Calculated properties

| compound | system | functional | remark | result |
|---|---|---|---|---|
| a-SiO₂ surface, OH coverage 4.1 nm⁻² | reaction O-SiH(NMe2)2* → O-SiH2(NMe2)* + MeN=CH2 (β-hydride elimination; following O-H* + SiH(NMe2)3 → O-SiH(NMe2)2* + HNMe2; the grafted Si is bonded to one O of the surface), in-plane supercell area 1.45 nm² | HSE06-D3(BJ)//r2SCAN+rVV10 | not checked against measurements; one patch of a glass that a learned potential made | energy barrier 3.12 eV; reverse activation energy from the adsorbed products 1.54 eV |
| Si(111):F with one F per top Si | etch step (*Si)3SiF + HF(g) → (*Si)2SiF2 + *SiH (HF breaking the Si-Si back bond), 1.15 nm² slab cell | ωB97M-V//r2SCAN+rVV10 | r2SCAN+rVV10 missed its lab check on barriers | activation energy from the adsorbed state 1.76 eV; ETS relative to the separated reactants 1.63 eV; backward reaction barrier 2.20 eV; overall barrier height, max(Ej − Ei) for state j after state i 1.76 eV |